[rev-vdW-DF2] CH₂ adsorbed on the Rh(111) surface with 1.9 preadsorbed Cp ligands per nm², 1.57 nm² surface supercell (remark: this method missed its lab check on clean surfaces; the clean surface's cell may differ in width): change in E_ads with respect to the pristine surface (positive = less strongly bound) = 0.10 eV
[r2SCAN+rVV10//rev-vdW-DF2] MoO₂(acetylacetonate)2 adsorbed on Mo(110) with an O precoverage of 4.6 nm⁻², 1.75 nm² cell, acac: acetylacetonate (remark: the same calculation in rev-vdW-DF2 missed its lab check on clean surfaces; an adsorbed state may be short-lived): change in E_ads with respect to the pristine surface (positive = less strongly bound) = 0.52 eV
[rev-vdW-DF2] CH₃O on Ru(0001) with 1.3 dmpd nm⁻² preadsorbed, 1.59 nm² cell, dmpd: 2,4-dimethylpentadienyl (remark: this method missed its lab check on clean surfaces; the clean surface's cell may differ in width): change in E_ads with respect to the pristine surface (positive = less strongly bound) = 0.15 eV